Calculated properties

GeSi4C4Sn (Imm2, no. 44) (+2% (001) biaxial strain) was studied in PBE, where its density of states within about 0.2 eV of the Fermi level equals 0.111 states/eV per atom, its energy relative to the unstrained cell equals 9.105 meV/atom and its mean in-plane stress, positive in tension equals 5.479 GPa. Within PBE, HfTiC2 (R3m, no. 160) is found to have a density of 7.069 g/cm³, a mean distance to the nearest neighbour of 2.078 Å, a lattice constant a of 3.472 Å, a lattice constant c of 16.91 Å and a mean distance from the Hf site to its 4 nearest neighbours of 2.164 Å.